Computed values

According to HSE06, Ag₂HgSiSe₃Te in Cm, No. 8 (remark: doubtful: it includes the strain energy of another functional's geometry) has an E_f of -0.31 eV atom⁻¹.

According to r²SCAN, stannite Cu2HgSnSe4 in I-42m (+2% biaxial strain in the (001) plane, other dimensions held) has a R at 589 nm of 27.94 %, a real refractive index (589 nm) of 2.719, an imaginary part of the refractive index at 589 nm of 1.123, a real refractive index (193 nm) of 2.073 and an imaginary part of the refractive index at 193 nm of 1.719.